Compound; Symmetry; Case; Theory; Remark; Result
orthorhombic TaZrAl; No. 67; -; LDA; -; near-Fermi-level density of states (DOS, window half-width ≈ 0.2 eV) 1.034 states/eV per atom
tetragonal gadolinium nickel borocarbide; No. 139; -; HSE06; -; "near-Fermi-level density of states (DOS, window half-width ≈ 0.2 eV) 0.188 states/eV per atom; spin polarization near EF 21.47 %; maximum site-projected spin moment 7.032 μB"
rhombohedral ZnAg₂La; No. 166; -; N12; -; "near-Fermi-level density of states (DOS, window half-width ≈ 0.2 eV) 0.768 states/eV per atom; mean Fermi velocity ⟨vF⟩ 4.279 10⁵ m/s"
trigonal Zr₂DyN₃; No. 164; -; PBEsol; -; "near-Fermi-level density of states (DOS, window half-width ≈ 0.2 eV) 1.122 states/eV per atom; spin polarization near EF -77.50 %; maximum site-projected spin moment 4.732 μB"
La3CoSn; Pm-3m; +0.8% biaxial strain in the (111) plane; HISS+SOC; -; "near-Fermi-level density of states (DOS, window half-width ≈ 0.2 eV) 0.576 states/eV per atom; total energy per atom referenced to zero strain 1.288 meV atom⁻¹; mean in-plane stress (negative in compression) 0.887 GPa"
tetragonal AuZr₇; No. 123; lattice parameters set to Nb₇Au values; PBEsol; -; near-Fermi-level density of states (DOS, window half-width ≈ 0.2 eV) 0.887 states/eV per atom
tetragonal Mn₃Nb₂Ti; No. 123; -; PBEsol; -; "near-Fermi-level density of states (DOS, window half-width ≈ 0.2 eV) 0.724 states/eV per atom; spin polarization near EF -11.48 %; maximum site-projected spin moment 0.148 μB"
monoclinic TiHfSe₂Te₂; No. 10; under uniaxial strain of -1% in the [010] direction; rVV10; -; "near-Fermi-level density of states (DOS, window half-width ≈ 0.2 eV) 0.309 states/eV per atom; total energy per atom referenced to zero strain 0.405 meV atom⁻¹; uniaxial stress (+ tensile, − compressive) -0.670 GPa"
RhNi2Ag3; P4/mmm; -; LDA; -; "near-Fermi-level density of states (DOS, window half-width ≈ 0.2 eV) 1.395 states/eV per atom; spin polarization near EF -38.53 %; maximum site-projected spin moment 0.416 μB"
Heusler YCu2In; Fm-3m; -; LDA+SOC; -; "near-Fermi-level density of states (DOS, window half-width ≈ 0.2 eV) 0.330 states/eV per atom; mean Fermi velocity ⟨vF⟩ 6.769 10⁵ m/s"
hexagonal Rh₃ScB₂; No. 191; +1.5% [0001]/[1-100] shear strain; HSE06; -; "near-Fermi-level density of states (DOS, window half-width ≈ 0.2 eV) 0.283 states/eV per atom; total energy per atom referenced to zero strain 1.108 meV atom⁻¹; τ 1.911 GPa"
rhombohedral AlMg₃Ba₂; No. 166; -; r2SCAN+SOC; -; near-Fermi-level density of states (DOS, window half-width ≈ 0.2 eV) 0.803 states/eV per atom
TaO; P4/nmm; +2.4% uniaxial strain along [001], other dimensions held; r2SCAN; -; "near-Fermi-level density of states (DOS, window half-width ≈ 0.2 eV) 0.650 states/eV per atom; mean Fermi velocity ⟨vF⟩ 3.851 10⁵ m/s"
WRu; Pmma; -; MS-PBEl; -; "near-Fermi-level density of states (DOS, window half-width ≈ 0.2 eV) 1.034 states/eV per atom; mean Fermi velocity ⟨vF⟩ 3.771 10⁵ m/s"
tetragonal AgPtLa₂; No. 123; lattice parameters set to Y₂PtAg values; PBEsol+SOC; -; "near-Fermi-level density of states (DOS, window half-width ≈ 0.2 eV) 0.928 states/eV per atom; mean Fermi velocity ⟨vF⟩ 4.140 10⁵ m/s"
trigonal VMoCr₂N₄; No. 156; +1.6% isotropic strain within the (0001) plane; r2SCAN+rVV10; -; "near-Fermi-level density of states (DOS, window half-width ≈ 0.2 eV) 0.528 states/eV per atom; total energy per atom referenced to zero strain 9.705 meV atom⁻¹; mean in-plane stress (negative in compression) 10.99 GPa"
trigonal ZrHfSe₃Te; No. 156; -; rev-vdW-DF2; -; near-Fermi-level density of states (DOS, window half-width ≈ 0.2 eV) 0.205 states/eV per atom
Ti3IrRh2; P4/mmm; -; PBEsol; -; "near-Fermi-level density of states (DOS, window half-width ≈ 0.2 eV) 1.141 states/eV per atom; arithmetic mean of the Voigt and Reuss shear moduli 67.70 GPa; E_Hill 184.4 GPa; C11 339.7 GPa; C12 156.1 GPa; C13 173.1 GPa"
NiAs-type niobium(II) sulfide; No. 194; -; vdW-DF3-opt1; -; "near-Fermi-level density of states (DOS, window half-width ≈ 0.2 eV) 0.673 states/eV per atom; mean Fermi velocity ⟨vF⟩ 5.120 10⁵ m/s"
rhombohedral Ga₂Hf₅C₃; No. 166; external pressure of 12 GPa; r2SCAN+SOC; -; near-Fermi-level density of states (DOS, window half-width ≈ 0.2 eV) 0.216 states/eV per atom
orthorhombic CuRuMo₂; No. 65; -; LDA; -; "near-Fermi-level density of states (DOS, window half-width ≈ 0.2 eV) 0.674 states/eV per atom; mean Fermi velocity ⟨vF⟩ 4.787 10⁵ m/s"
hexagonal Nb₂BP; No. 194; -; r2SCAN+SOC; -; near-Fermi-level density of states (DOS, window half-width ≈ 0.2 eV) 0.265 states/eV per atom
hexagonal magnesium dicarbide; No. 191; lattice parameters set to MgB₂ values; PBEsol; -; "near-Fermi-level density of states (DOS, window half-width ≈ 0.2 eV) 0.427 states/eV per atom; mean Fermi velocity ⟨vF⟩ 7.561 10⁵ m/s; direction-averaged ωp 9.000 eV; ħω_p,ab 10.30 eV; ωp ∥ c 5.537 eV; orientation-averaged ρλ product 5.243 10⁻¹⁶ Ω m²"
Fe5Al4Si; P4/mmm; -1.5% biaxial strain in the (110) plane; HSE06; doubtful: it relaxed to a cell whose proportions differ from the given one's by over 8%; "near-Fermi-level density of states (DOS, window half-width ≈ 0.2 eV) 0.254 states/eV per atom; spin polarization near EF 14.63 %; maximum site-projected spin moment 2.760 μB; total energy per atom referenced to zero strain 43.84 meV atom⁻¹; mean in-plane stress (negative in compression) -4.428 GPa"
BaNiSn2Ge; I4mm; -; HISS; -; near-Fermi-level density of states (DOS, window half-width ≈ 0.2 eV) 0.283 states/eV per atom
cubic GaNiRuSc; No. 216; -; HSE06; -; "near-Fermi-level density of states (DOS, window half-width ≈ 0.2 eV) 0.169 states/eV per atom; mean Fermi velocity ⟨vF⟩ 4.723 10⁵ m/s; arithmetic mean of the Voigt and Reuss shear moduli 87.88 GPa; E_Hill 224.3 GPa; C11 273.5 GPa; C12 113.7 GPa"
CaZn3Al; I4mm; on the lattice of SrZn3Al; optB88-vdW; -; near-Fermi-level density of states (DOS, window half-width ≈ 0.2 eV) 0.446 states/eV per atom
tetragonal Al₃Cu₃NbTa; No. 99; (001) plane strained biaxially by +3%, remaining dimensions unchanged; HSE06; -; "near-Fermi-level density of states (DOS, window half-width ≈ 0.2 eV) 0.370 states/eV per atom; total energy per atom referenced to zero strain 25.56 meV atom⁻¹; mean in-plane stress (negative in compression) 8.476 GPa"
hexagonal AlNbMn; No. 194; -; PBEsol+SOC; doubtful; near-Fermi-level density of states (DOS, window half-width ≈ 0.2 eV) 0.784 states/eV per atom
orthorhombic ruthenium diboride; No. 59; +1% isotropic strain within the (100) plane; r2SCAN; -; "near-Fermi-level density of states (DOS, window half-width ≈ 0.2 eV) 0.185 states/eV per atom; total energy per atom referenced to zero strain 3.698 meV atom⁻¹; mean in-plane stress (negative in compression) 6.613 GPa"
tetragonal MnCrCaP₂; No. 119; -; SCAN+rVV10; -; "near-Fermi-level density of states (DOS, window half-width ≈ 0.2 eV) 0.432 states/eV per atom; spin polarization near EF -19.63 %; maximum site-projected spin moment 1.982 μB"
monoclinic tungsten diarsenide; No. 12; under uniaxial strain of +2% in the [010] direction; WC; -; near-Fermi-level density of states (DOS, window half-width ≈ 0.2 eV) 0.419 states/eV per atom